Computed values

1. amorphous Ti43Pb35Hf12Nb10 oxide: r²SCAN+rVV10 (remark: a learned potential made the glass) density 6.432 g/cm³, Young's modulus 66.3 GPa, mean coordination of the cations 5.67, mean bond length 2.174 Å, formation energy -2.79 eV/atom
2. Se0.36Ge0.33Te0.31 glass: r²SCAN+rVV10 (remark: a learned potential made the glass) density 4.792 g/cm³, Young's modulus 18.5 GPa, mean coordination 2.66, mean bond length 2.509 Å, formation energy -0.0788 eV/atom
3. amorphous Ge36Sb18Se46: r²SCAN+rVV10 (remark: a learned potential made the glass) density 5.030 g/cm³, Young's modulus 30.3 GPa, mean coordination 2.94, mean bond length 2.540 Å, formation energy -0.0972 eV/atom
4. Sn0.8Hf0.2Ox glass: r²SCAN+rVV10 (remark: a learned potential made the glass) density 7.120 g/cm³, Young's modulus 138 GPa, mean coordination of the cations 5.97, mean bond length 2.079 Å, formation energy -2.13 eV/atom
5. Hf0.75Zn0.25O1.75 glass: r²SCAN+rVV10 (remark: a learned potential made the glass) density 8.869 g/cm³, Young's modulus 132 GPa, mean coordination of the cations 5.84, mean bond length 2.079 Å, formation energy -3.34 eV/atom
6. SnZnOx glass (Sn:Zn = 66:34): r²SCAN+rVV10 (remark: a learned potential made the glass) density 6.337 g/cm³, Young's modulus 128 GPa, mean coordination of the cations 5.41, mean bond length 2.050 Å, formation energy -1.71 eV/atom
7. Te0.75Se0.15Sb0.1 glass: r²SCAN+rVV10 (remark: a learned potential made the glass) density 5.679 g/cm³, Young's modulus 20.1 GPa, mean coordination 2.39, mean bond length 2.812 Å, formation energy 0.0675 eV/atom
8. W0.69Hf0.31 glass: r2SCAN (remark: a learned potential made the glass) density 16.71 g/cm³, mean coordination 12.6, mean bond length 2.962 Å, formation energy 0.279 eV/atom
9. Zn0.5Hf0.28In0.22O1.39 glass: r²SCAN+rVV10 (remark: a learned potential made the glass) density 7.210 g/cm³, Young's modulus 108 GPa, mean coordination of the cations 5.12, mean bond length 2.069 Å, formation energy -2.34 eV/atom
10. amorphous La27Hf26Zr24Y23 oxide: r²SCAN+rVV10 (remark: a learned potential made the glass) density 6.639 g/cm³, Young's modulus 117 GPa, mean coordination of the cations 6.48, mean bond length 2.265 Å, formation energy -3.76 eV/atom
11. Fe0.69Y0.16Si0.15 glass: r2SCAN (remark: a learned potential made the glass) density 6.331 g/cm³, mean coordination 12.1, mean bond length 2.738 Å, formation energy -0.0628 eV/atom
12. Al0.4Mg0.38Hf0.22O1.42 glass: r²SCAN+rVV10 (remark: a learned potential made the glass) density 4.897 g/cm³, Young's modulus 142 GPa, mean coordination of the cations 4.99, mean bond length 1.966 Å, formation energy -3.25 eV/atom
13. Al0.88Y0.12Ox glass: r²SCAN+rVV10 (remark: a learned potential made the glass) density 3.406 g/cm³, Young's modulus 142 GPa, mean coordination of the cations 4.79, mean bond length 1.893 Å, formation energy -3.31 eV/atom
14. In2O3–SnO2–ZnO–HfO2 glass (26.6 mol% In2O3, 45.6 mol% SnO2, 16.5 mol% ZnO, 11.4 mol% HfO2): r²SCAN+rVV10 (remark: a learned potential made the glass) density 6.920 g/cm³, Young's modulus 124 GPa, mean coordination of the cations 5.66, mean bond length 2.106 Å, formation energy -1.95 eV/atom
15. La0.5Si0.5O1.75 glass: a learned potential density 4.556 g/cm³, number density 67.67 atoms/nm³, mean coordination of the cations 5.693
16. Se0.89In0.11 glass: r²SCAN+rVV10 (remark: a learned potential made the glass) density 4.553 g/cm³, mean coordination 2.42, formation energy -0.0696 eV/atom
17. Si0.76Sc0.14Mg0.1O1.83 glass: a learned potential density 2.421 g/cm³, number density 69.53 atoms/nm³, mean coordination of the cations 4.227
18. Si0.47Al0.38B0.15O1.73 glass: r²SCAN+rVV10 (remark: a learned potential made the glass) density 2.364 g/cm³, Young's modulus 73.1 GPa, mean coordination of the cations 3.92, mean bond length 1.657 Å, formation energy -2.95 eV/atom
19. amorphous Hf83Sr9La8 oxide: r²SCAN+rVV10 (remark: a learned potential made the glass) density 8.585 g/cm³, Young's modulus 126 GPa, mean coordination of the cations 6.37, mean bond length 2.187 Å, formation energy -3.72 eV/atom
20. Se0.59In0.2Ge0.13Sb0.08 glass: r²SCAN+rVV10 (remark: a learned potential made the glass) density 5.152 g/cm³, Young's modulus 27.1 GPa, mean coordination 3.19, mean bond length 2.608 Å, formation energy -0.379 eV/atom
21. Fe0.55P0.19Co0.18B0.08 glass: r2SCAN (remark: a learned potential made the glass) density 7.199 g/cm³, mean coordination 11.8, mean bond length 2.490 Å, formation energy -0.120 eV/atom
22. SnZnOx glass (Sn:Zn = 68:32): r²SCAN+rVV10 (remark: a learned potential made the glass) density 6.303 g/cm³, Young's modulus 118 GPa, mean coordination of the cations 5.37, mean bond length 2.049 Å, formation energy -1.70 eV/atom
23. Zr0.63Mo0.22N0.1Cu0.05 glass: r2SCAN (remark: a learned potential made the glass) density 7.179 g/cm³, mean coordination 11.8, mean bond length 3.021 Å, formation energy -0.224 eV/atom
24. amorphous In53Sn34Ga13 oxide: r²SCAN+rVV10 (remark: a learned potential made the glass) density 6.566 g/cm³, Young's modulus 109 GPa, mean coordination of the cations 5.61, mean bond length 2.100 Å, formation energy -1.80 eV/atom